Simulation summary

r2SCAN on r2SCAN+rVV10 geometries predicts that a surface Ta atom (bonded to 5 N, and to C of the adsorbate; 2.6 Å below the adsorbate-free surface's top heavy atom) beside reacted CF2 (split into C (on N and Ta) and 2 × F (on Ta)) on bare cubic TaN(100), distorted (coverage 0.65 per nm²) (remark: the thin slab distorts; the surface is metastable, as it has a lower form; other products may be lower) has an initial-state Bader charge of Ta (no core hole) of 1.45 e and a Bader charge on core-ionised Ta, counting the hole's positive charge of 0.93 e.

r2SCAN on r2SCAN+rVV10 geometries gives a surface Ta atom (bonded to H and 10 Ta, and to P of the adsorbate; 0.1 Å above the adsorbate-free surface's top heavy atom; Ta-Ta 2.78 to 3.55 Å, Ta-adsorbate P 2.43 Å; one of 2 alike) beside reacted PH3 (split into P (on Ta) and 3 × H (on Ta)) on pristine tantalum (110) substrate (θ = 0.81 nm⁻²) (remark: other products may be lower) an initial-state Bader charge of Ta (no core hole) of 0.38 e and a Bader charge on core-ionised Ta, counting the hole's positive charge of -0.37 e.